{"compound": "La2Pd4Zn5", "space_group": "No. 69", "method": "DFT (r2SCAN)", "energy of formation [eV per atom]": -0.65}
{"compound": "Cu2SnBr6", "space_group": "No. 148", "method": "r²SCAN+rVV10", "energy of formation [eV per atom]": -0.56}
{"compound": "Cs2Pt(BrO3)6", "space_group": "R-3", "method": "DFT (r2SCAN)", "energy of formation [eV per atom]": -0.17}
{"compound": "KSi3As3", "space_group": "No. 55", "method": "DFT (r2SCAN)", "energy of formation [eV per atom]": -0.33}
{"compound": "Nb7S8", "space_group": "P3m1", "method": "DFT (r2SCAN)", "energy of formation [eV per atom]": -1.17}
{"compound": "La2NH", "space_group": "No. 166", "method": "DFT (r2SCAN)", "energy of formation [eV per atom]": -1.05}
{"compound": "wadeite-type K2TiSi3O9", "method": "DFT (r2SCAN)", "energy of formation [eV per atom]": -2.97, "experiment": "formation enthalpy -4395.1 kJ/mol (wadeite, 298 K, drop-solution calorimetry)"}
{"compound": "PbTi2SnO6", "space_group": "Amm2", "method": "DFT (r2SCAN)", "energy of formation [eV per atom]": -2.51}
{"compound": "Hf4C3O", "space_group": "No. 65", "method": "DFT (r2SCAN)", "energy of formation [eV per atom]": -1.54}
{"compound": "CsTbMgTe3", "space_group": "No. 63", "method": "r²SCAN+rVV10", "energy of formation [eV per atom]": -1.47}
{"compound": "WMo3Sb4O4F36", "space_group": "No. 1", "method": "r²SCAN+rVV10", "energy of formation [eV per atom]": -2.56}
{"compound": "Ca3Ga2O6", "space_group": "No. 7", "method": "hybrid DFT (HSE06)", "energy of formation [eV per atom]": -2.52}